First-principles data

r²SCAN predicts that interfacial P in the Cu(111)/Ti-TiN(111) coincidence interface (Ti-terminated TiN) (areal solute density 1/0.66 nm⁻², commensurate 4:3 surface cells, θ = 30°, ε(TiN) = -2.4%, -2.4%) (remark: not checked against measurements; an idealized interface, with no sites tried inside the TiN; the conductor would break within itself first) has a free-surface segregation energy from a substitutional site in bulk Cu (negative if bound) (solute on the TiN fracture surface) of -2.12 eV.